r2SCAN run on Ta2NbW8 (C2/m), pressurized to 6 GPa finished: largest W–ligand distance in the first coordination shell = 2.776 Å, ΔV/V0 = -2.002 %
DD-PBE0 run on C6Cl2N2S4 (P21/c) finished: calculated Eg = 2.02 eV
r2SCAN+rVV10 run on Nb3VS8 (P-6m2) finished: net spin moment = 0.28 μB per atom
PBEsol run on CoPt5 (P4/mmm) finished: volume per atom = 14.3 Å^3/atom
r2SCAN run on LuPdAl (Pnma) finished: lattice constant a = 6.748 Å, b-axis length = 4.369 Å, unit-cell parameter c = 7.670 Å, mass per unit volume = 9.058 g/cm^3, average nearest-neighbour interatomic distance = 2.653 Å, minimum distance from Pd to its nearest neighbors = 2.575 Å
PBEsol run on Hf2MnIn (P4/mmm) finished: lowest zone-centre optic mode frequency (negative when imaginary) = 70.62 cm^-1
PBEsol run on Mo2Ag3Co3 (Amm2) finished: E_f = 0.48 eV per atom
r2SCAN+rVV10 run on Ba2VInAl2S8 (P-42m) finished: calculated Eg = 1.12 eV